Relaxed structures from a DFT study of Ge on In's site at the P core of the Lomer edge dislocation in InP (F-43m)

They can include metastable forms and reference structures, such as a clean host or a free molecule. Learned potentials proposed many of the starting structures, and made any amorphous part.

The defect in the dipole's cell (GeIn279P280, charge +1), relaxed in r2SCAN:
560
Lattice="20.6708 -20.9767 -2.0937 20.6722 20.9767 2.0832 0 0 16.707" pbc="T T T"
In 20.704 -18.764 -0.006
P 22.856 -17.26 -0.006
P 18.724 -17.211 -0.004
In 21.257 -12.776 -0.007
In 25.393 -12.805 -0.008
In 17.203 -12.65 -0.004
In 13.091 -12.47 -0.006
P 23.341 -11.264 -0.008
P 27.552 -11.348 -0.008
P 19.274 -11.206 -0.007
P 11.022 -11.077 -0.005
P 15.2 -11.135 -0.029
In 8.95 -6.908 0
In 13.094 -6.908 -0.001
In 17.185 -6.836 -0.004
In 21.2 -6.742 -0.006
In 25.356 -6.735 -0.007
In 29.581 -6.652 -0.008
In 33.806 -6.652 -0.009
P 11.022 -5.532 -0.002
P 6.931 -5.431 -0.002
P 15.113 -5.431 -0.003
P 19.123 -5.233 -0.006
P 23.236 -5.225 -0.006
P 27.416 -5.172 -0.008
P 35.971 -5.172 -0.009
P 31.694 -5.058 -0.008
In 9.652 -1.224 -0.001
In 12.391 -1.225 -0.001
In 1.571 -0.769 0
In 5.724 -0.846 -0.002
In 16.319 -0.846 -0.003
In 20.473 -0.769 -0.005
In 24.68 -0.738 -0.006
In 28.947 -0.667 -0.008
In 34.441 -0.667 -0.009
In 38.707 -0.737 -0.01
P 31.694 4.54 1.943
In 29.912 2.773 2.036
In 33.475 2.774 2.036
P 20.232 -20.21 2.083
In 23.126 -15.786 2.082
In 19.01 -15.745 2.085
P 21.112 -14.25 2.083
P 25.28 -14.312 2.081
P 17.124 -14.081 2.085
In 19.293 -9.757 2.082
In 23.362 -9.761 2.081
In 27.547 -9.798 2.081
In 11.022 -9.679 2.095
In 15.202 -9.718 2.067
P 8.92 -8.324 2.083
P 13.124 -8.324 2.083
P 17.255 -8.274 2.074
P 25.45 -8.255 2.081
P 21.31 -8.222 2.081
P 29.621 -8.205 2.081
In 11.022 -4.126 2.089
In 7.064 -4.014 2.087
In 14.98 -4.014 2.087
In 18.895 -3.768 2.083
In 23.013 -3.74 2.082
In 27.259 -3.663 2.084
In 36.129 -3.663 2.082
In 31.694 -3.511 2.08
P 9.072 -2.577 2.087
P 12.972 -2.577 2.087
P 5.254 -2.28 2.086
P 16.79 -2.279 2.085
P 20.879 -2.224 2.083
P 25.045 -2.206 2.082
P 38.342 -2.206 2.078
P 29.363 -2.112 2.085
P 34.024 -2.112 2.084
In 8.504 2.007 2.087
In 13.54 2.007 2.085
In 4.211 2.181 2.086
In 17.834 2.181 2.084
In 22.012 2.212 2.082
In 26.098 2.246 2.082
In 37.29 2.246 2.079
P 11.022 3.208 2.086
P 6.457 3.611 2.086
P 15.587 3.61 2.085
P 19.859 3.717 2.084
P 23.991 3.765 2.084
P 27.809 4.074 2.086
P 35.579 4.074 2.085
In 8.943 8.009 2.085
In 13.102 8.009 2.085
In 17.323 8.171 2.083
In 21.459 8.2 2.082
In 25.513 8.326 2.083
In 29.624 8.507 2.079
P 11.022 9.607 2.085
P 15.164 9.628 2.084
P 19.374 9.712 2.083
P 23.442 9.77 2.079
P 27.515 9.841 2.057
In 25.531 14.141 2.083
In 17.36 14.241 2.084
In 21.516 14.235 2.083
P 23.593 15.744 2.083
P 19.48 15.751 2.083
P 30.576 1.423 4.137
P 32.811 1.424 4.136
In 31.694 5.849 4.127
In 20.71 -18.766 4.171
P 22.862 -17.26 4.17
P 18.734 -17.211 4.172
In 21.266 -12.773 4.171
In 25.398 -12.804 4.17
In 17.213 -12.644 4.174
In 13.129 -12.448 4.178
P 23.349 -11.261 4.17
P 27.555 -11.346 4.17
P 19.286 -11.202 4.172
P 11.022 -11.098 4.173
P 15.23 -11.105 4.169
In 8.948 -6.918 4.175
In 13.096 -6.917 4.174
In 17.181 -6.845 4.165
In 21.199 -6.742 4.17
In 25.356 -6.735 4.17
In 29.583 -6.651 4.169
In 33.805 -6.651 4.168
P 11.022 -5.542 4.173
P 6.931 -5.436 4.173
P 15.112 -5.436 4.173
P 19.119 -5.239 4.168
P 23.236 -5.226 4.17
P 27.416 -5.172 4.172
P 35.971 -5.173 4.17
P 31.694 -5.055 4.17
In 9.652 -1.226 4.177
In 12.391 -1.226 4.176
In 1.572 -0.77 4.177
In 5.725 -0.847 4.174
In 16.319 -0.847 4.174
In 20.472 -0.77 4.172
In 24.681 -0.736 4.17
In 38.707 -0.736 4.166
In 28.967 -0.624 4.159
In 34.421 -0.624 4.158
P 7.935 0.616 4.175
P 14.109 0.616 4.174
P 3.753 0.736 4.175
P 18.291 0.736 4.173
P 22.483 0.767 4.171
P 26.696 0.833 4.171
P 36.691 0.834 4.167
In 11.022 4.804 4.174
In 6.654 5.103 4.175
In 15.39 5.103 4.173
In 19.589 5.191 4.173
In 23.706 5.231 4.173
In 27.683 5.505 4.179
In 35.705 5.506 4.177
P 8.92 6.444 4.174
P 13.124 6.444 4.173
P 17.435 6.664 4.173
P 21.603 6.726 4.172
P 25.592 6.895 4.171
P 29.581 7.129 4.169
P 33.806 7.129 4.167
In 11.023 11.169 4.174
In 15.169 11.179 4.173
In 19.354 11.216 4.171
In 23.423 11.22 4.169
In 27.514 11.258 4.153
P 17.266 12.721 4.172
P 25.46 12.702 4.161
P 13.095 12.772 4.173
P 21.405 12.754 4.17
In 19.703 17.237 4.171
In 23.821 17.208 4.172
P 21.837 18.753 4.171
P 29.368 -2.092 6.25
P 34.019 -2.092 6.248
P 31.694 4.485 6.223
P 20.235 -20.212 6.259
In 23.129 -15.786 6.258
In 19.012 -15.743 6.259
P 25.282 -14.312 6.258
P 21.115 -14.25 6.259
P 17.126 -14.08 6.261
In 19.299 -9.754 6.261
In 23.366 -9.758 6.259
In 27.55 -9.796 6.258
In 11.022 -9.689 6.262
In 15.217 -9.697 6.261
P 8.921 -8.327 6.263
P 13.123 -8.327 6.262
P 17.27 -8.26 6.26
P 25.454 -8.252 6.26
P 21.316 -8.219 6.259
P 29.623 -8.202 6.259
In 11.022 -4.132 6.262
In 7.062 -4.018 6.262
In 14.982 -4.018 6.262
In 18.892 -3.775 6.259
In 23.013 -3.74 6.258
In 27.265 -3.651 6.255
In 36.122 -3.652 6.253
In 31.694 -3.499 6.255
P 9.072 -2.582 6.262
P 12.972 -2.582 6.263
P 5.254 -2.282 6.262
P 16.79 -2.281 6.261
P 20.876 -2.228 6.259
P 25.045 -2.205 6.258
P 38.342 -2.205 6.254
In 8.505 2.007 6.263
In 13.539 2.007 6.262
In 4.215 2.18 6.263
In 17.83 2.18 6.261
In 22.006 2.211 6.26
In 26.094 2.25 6.261
In 37.294 2.251 6.257
In 29.915 2.773 6.253
In 33.473 2.773 6.253
P 11.022 3.208 6.262
P 6.459 3.611 6.263
P 15.585 3.611 6.262
P 19.853 3.716 6.261
P 23.981 3.765 6.26
P 27.803 4.072 6.261
P 35.585 4.072 6.26
In 8.945 8.01 6.263
In 13.1 8.01 6.262
In 17.318 8.173 6.261
In 21.45 8.203 6.26
In 25.503 8.332 6.26
In 29.587 8.528 6.263
P 11.023 9.608 6.263
P 15.161 9.63 6.262
P 19.367 9.715 6.261
P 23.43 9.775 6.258
P 27.486 9.871 6.255
In 25.535 14.131 6.252
In 17.36 14.241 6.262
In 21.517 14.234 6.259
P 23.597 15.738 6.256
P 19.48 15.751 6.259
In 20.71 -18.766 8.347
P 22.862 -17.261 8.346
P 18.735 -17.211 8.346
In 21.266 -12.774 8.348
In 25.398 -12.804 8.347
In 17.213 -12.644 8.347
In 13.129 -12.448 8.344
P 23.349 -11.262 8.347
P 27.555 -11.347 8.346
P 19.286 -11.202 8.349
In 13.096 -6.917 8.35
In 21.2 -6.742 8.349
In 25.36 -6.729 8.347
In 29.583 -6.646 8.346
In 33.804 -6.646 8.345
P 23.237 -5.224 8.348
P 27.42 -5.162 8.346
P 35.967 -5.162 8.344
P 31.693 -5.047 8.345
In 9.652 -1.226 8.349
In 12.391 -1.227 8.349
In 16.318 -0.848 8.35
In 20.471 -0.771 8.347
In 24.68 -0.735 8.347
In 38.707 -0.736 8.343
In 28.965 -0.636 8.346
In 34.422 -0.636 8.344
P 14.108 0.616 8.349
P 18.29 0.735 8.349
P 22.48 0.765 8.347
P 26.696 0.83 8.347
P 36.692 0.831 8.343
P 30.577 1.394 8.345
P 32.811 1.395 8.345
In 15.389 5.102 8.35
In 19.587 5.191 8.349
In 23.704 5.233 8.348
In 27.686 5.511 8.346
In 35.702 5.511 8.344
In 31.694 5.82 8.345
P 17.433 6.665 8.35
P 21.601 6.726 8.348
P 25.59 6.896 8.347
P 29.59 7.126 8.346
P 33.798 7.127 8.344
In 19.35 11.218 8.35
In 23.417 11.222 8.347
In 27.498 11.279 8.347
P 25.446 12.717 8.347
P 21.4 12.757 8.348
In 19.703 17.237 8.348
In 23.824 17.201 8.348
P 21.84 18.749 8.347
P 11.022 -11.098 8.351
P 15.23 -11.105 8.352
In 8.948 -6.917 8.35
In 17.182 -6.845 8.356
P 11.022 -5.541 8.352
P 6.931 -5.436 8.352
P 15.113 -5.436 8.351
P 19.12 -5.238 8.351
In 1.573 -0.771 8.352
In 5.725 -0.848 8.35
P 7.935 0.615 8.351
P 3.754 0.735 8.351
In 11.022 4.803 8.351
In 6.655 5.103 8.351
P 8.921 6.444 8.351
P 13.124 6.444 8.35
In 11.023 11.17 8.351
In 15.166 11.18 8.351
P 17.262 12.724 8.351
P 13.093 12.775 8.352
P 20.231 -20.208 10.437
In 23.126 -15.786 10.435
In 19.01 -15.746 10.434
P 21.112 -14.251 10.436
P 25.28 -14.313 10.435
P 17.124 -14.081 10.436
In 19.293 -9.756 10.438
In 23.363 -9.76 10.435
In 27.548 -9.797 10.434
In 11.022 -9.679 10.429
P 8.92 -8.324 10.442
P 13.124 -8.324 10.441
P 17.256 -8.274 10.446
P 25.451 -8.254 10.434
P 21.311 -8.222 10.437
P 29.622 -8.203 10.433
In 11.022 -4.125 10.436
In 7.064 -4.014 10.438
In 14.981 -4.014 10.438
In 18.895 -3.768 10.436
In 23.014 -3.739 10.436
In 27.266 -3.651 10.437
In 36.122 -3.651 10.436
In 31.694 -3.498 10.436
P 9.072 -2.576 10.438
P 12.972 -2.577 10.438
P 5.254 -2.279 10.439
P 16.79 -2.279 10.438
P 20.879 -2.223 10.437
P 25.046 -2.204 10.436
P 38.341 -2.204 10.432
P 29.368 -2.092 10.442
P 34.019 -2.092 10.44
In 8.505 2.006 10.439
In 13.539 2.006 10.438
In 4.215 2.18 10.44
In 17.83 2.18 10.438
In 22.005 2.21 10.435
In 26.094 2.25 10.433
In 37.294 2.25 10.429
In 29.915 2.772 10.437
In 33.473 2.773 10.437
P 11.022 3.208 10.439
P 6.46 3.61 10.439
P 15.585 3.61 10.438
P 19.853 3.716 10.437
P 23.981 3.765 10.435
P 27.803 4.072 10.43
P 35.585 4.072 10.429
In 8.945 8.009 10.44
In 13.1 8.009 10.439
In 17.318 8.172 10.438
In 21.45 8.202 10.436
In 25.503 8.332 10.433
In 29.587 8.528 10.428
P 11.023 9.608 10.439
P 15.161 9.63 10.438
P 19.367 9.714 10.438
P 23.43 9.775 10.436
P 27.486 9.871 10.438
In 25.534 14.132 10.443
In 17.356 14.247 10.438
In 21.516 14.235 10.438
P 23.596 15.738 10.44
P 19.479 15.752 10.437
In 15.202 -9.718 10.454
P 31.694 4.485 10.467
In 20.704 -18.764 12.526
P 22.856 -17.26 12.523
P 18.724 -17.21 12.524
In 21.257 -12.776 12.525
In 25.393 -12.805 12.524
In 17.203 -12.65 12.524
In 13.091 -12.469 12.528
P 23.342 -11.264 12.524
P 27.552 -11.348 12.523
P 19.274 -11.206 12.528
P 11.022 -11.077 12.529
In 8.95 -6.908 12.525
In 13.094 -6.908 12.524
In 17.185 -6.835 12.525
In 21.2 -6.741 12.525
In 25.356 -6.735 12.522
In 29.583 -6.651 12.522
In 33.804 -6.651 12.521
P 11.022 -5.532 12.527
P 6.931 -5.431 12.527
P 15.113 -5.431 12.527
P 19.123 -5.233 12.525
P 23.236 -5.225 12.524
P 27.416 -5.172 12.52
P 35.971 -5.172 12.518
P 31.693 -5.055 12.52
In 9.652 -1.224 12.527
In 12.392 -1.225 12.527
In 1.571 -0.768 12.53
In 5.724 -0.846 12.528
In 16.319 -0.846 12.527
In 20.473 -0.768 12.525
In 24.681 -0.735 12.524
In 38.706 -0.735 12.52
In 28.967 -0.624 12.533
In 34.421 -0.624 12.531
P 7.935 0.617 12.528
P 14.109 0.617 12.527
P 3.753 0.737 12.529
P 18.291 0.737 12.527
P 22.483 0.768 12.525
P 26.696 0.834 12.524
P 36.691 0.834 12.52
In 11.022 4.803 12.527
In 6.654 5.102 12.528
In 15.39 5.102 12.527
In 19.589 5.191 12.525
In 23.706 5.23 12.522
In 27.683 5.505 12.513
In 35.705 5.506 12.511
P 8.92 6.443 12.528
P 13.124 6.443 12.527
P 17.435 6.664 12.526
P 21.603 6.725 12.525
P 25.592 6.895 12.522
P 29.581 7.129 12.523
P 33.806 7.129 12.521
In 11.023 11.17 12.527
In 15.168 11.18 12.526
In 19.354 11.216 12.526
In 23.423 11.22 12.525
In 27.514 11.258 12.54
P 17.265 12.723 12.525
P 25.46 12.703 12.533
P 13.094 12.774 12.526
P 21.405 12.755 12.526
In 19.702 17.238 12.526
In 23.821 17.209 12.525
P 21.837 18.754 12.525
P 15.201 -11.135 12.55
P 30.577 1.424 12.553
P 32.811 1.424 12.553
In 31.694 5.849 12.563
P 20.231 -20.21 14.613
In 23.107 -15.784 14.612
In 18.969 -15.742 14.613
P 21.083 -14.253 14.613
P 25.268 -14.314 14.611
P 17.063 -14.083 14.614
In 19.295 -9.755 14.614
In 23.362 -9.76 14.611
In 27.547 -9.798 14.611
In 11.022 -9.666 14.615
In 15.211 -9.692 14.614
P 8.919 -8.314 14.616
P 13.124 -8.314 14.615
P 17.266 -8.261 14.614
P 25.451 -8.255 14.611
P 21.312 -8.221 14.613
P 29.621 -8.205 14.61
In 11.022 -4.124 14.616
In 7.064 -4.013 14.616
In 14.98 -4.013 14.616
In 18.894 -3.768 14.613
In 23.013 -3.74 14.612
In 27.259 -3.663 14.608
In 36.129 -3.663 14.607
In 31.694 -3.511 14.61
P 9.072 -2.575 14.617
P 12.972 -2.576 14.616
P 5.254 -2.279 14.616
P 16.79 -2.279 14.616
P 20.879 -2.223 14.613
P 25.045 -2.206 14.612
P 38.342 -2.206 14.608
P 29.363 -2.112 14.606
P 34.024 -2.112 14.605
In 8.504 2.007 14.617
In 13.54 2.007 14.616
In 4.211 2.181 14.617
In 17.834 2.181 14.615
In 22.012 2.213 14.614
In 26.098 2.246 14.612
In 37.29 2.246 14.608
P 11.022 3.208 14.616
P 6.457 3.611 14.617
P 15.587 3.61 14.615
P 19.859 3.717 14.614
P 23.992 3.766 14.612
P 27.809 4.074 14.606
P 35.579 4.074 14.604
In 8.943 8.009 14.616
In 13.102 8.009 14.615
In 17.323 8.171 14.615
In 21.459 8.2 14.614
In 25.512 8.326 14.611
In 29.624 8.507 14.613
P 11.022 9.607 14.615
P 15.164 9.628 14.615
P 19.374 9.712 14.614
P 23.442 9.77 14.614
P 27.515 9.841 14.636
In 25.531 14.141 14.612
In 17.36 14.241 14.613
In 21.516 14.235 14.614
P 23.593 15.744 14.613
P 19.48 15.751 14.614
In 29.913 2.773 14.654
In 33.475 2.773 14.654
P 31.694 4.539 14.747
P 7.934 0.616 16.706
P 14.109 0.617 16.704
P 3.752 0.736 16.705
P 18.292 0.736 16.703
P 22.484 0.766 16.701
P 26.7 0.829 16.701
P 36.687 0.829 16.697
P 30.578 1.353 16.699
P 32.81 1.353 16.698
In 11.022 4.804 16.704
In 6.647 5.103 16.705
In 15.397 5.103 16.703
In 19.608 5.192 16.702
In 23.747 5.234 16.701
In 27.739 5.488 16.699
In 35.649 5.488 16.698
Ge 31.694 5.788 16.698
P 8.917 6.443 16.704
P 13.128 6.443 16.704
P 17.447 6.662 16.703
P 21.633 6.723 16.702
P 25.653 6.893 16.7
P 29.75 7.039 16.699
P 33.637 7.039 16.698
In 11.023 11.169 16.704
In 15.169 11.178 16.703
In 19.354 11.216 16.702
In 23.422 11.221 16.701
In 27.504 11.284 16.7
P 17.265 12.721 16.702
P 25.45 12.716 16.701
P 13.095 12.772 16.703
P 21.404 12.755 16.702
In 19.703 17.237 16.702
In 23.821 17.209 16.702
P 21.837 18.754 16.702
